Computed values

GaPdY2 (P4/mmm, tetragonal), Ge replacing Ga (Ge_Ga), 1 in 8
functional: PBEsol
density of electronic states g(E) within roughly 0.4 eV on either side of the Fermi level: 0.590 states/eV per atom